Simulation summary

Formula  Case  Functional  Remark  Electron affinity [eV]
WSeTe  sheet, +1.2% biaxial strain in its plane  WC  -  3.7
MoTe2  sheet, +3% biaxial strain in its plane  HSE06  -  4.1
GeSe  sheet, -2% uniaxial strain in its plane, at right angles to a shortest lattice vector  PBEsol  -  3.5
CdTeMoO6  sheet, +1.5% uniaxial strain in its plane, at right angles to a shortest lattice vector  PBEsol  -  4.8
GeSSe  sheet, -1.6% biaxial strain in its plane  HSE06  doubtful: the step to a band edge, which was taken from another method's bands, may not hold here  5.2
MoSSe  sheet, +1% uniaxial strain in its plane, at right angles to a shortest lattice vector  PBEsol  doubtful  4.4
CrMoO6  sheet  PBE  doubtful  6.9
GeSc2SeTe3  sheet  PBEsol  doubtful  4.8